| Formula | Symmetry | Method | Result |
|---|---|---|---|
| SrPtTl2 | Cmcm | linear response in PBEsol | electron-phonon coupling constant λ 0.51 |
| Ca<sub>4</sub>Ga<sub>3</sub>Si<sub>5</sub> | Fmm2 | DFT-r2SCAN | cell volume per atom 21.1 Å³/atom |